Calculated properties

| Compound | Space group | Method | r²SCAN valence-band split-off gap Δ$_{so}$ [eV] | Spin splitting at the top of the valence band with the r2SCAN meta-GGA [meV] | CBM spin splitting (r2SCAN) [meV] | Valence-band-edge valley splitting calculated with r²SCAN [meV] |
|---|---|---|---|---|---|---|
| LaPdBi | F$\bar{4}$3m | r2SCAN with spin-orbit coupling | 0.880 | 1 | 34 | 0.000 |